Simulation summary

We ran PBEsol on RbCsS (space group P4_2/mmc) and found that its computed electronic band gap is 1.80 eV.